First-principles data

Compound & Symmetry & Theory & Remark & ω_max(Γ) [cm-1] \\
\hline
La2Ni4P3 & I-4m2 & r²SCAN & without LO-TO splitting & 374 \\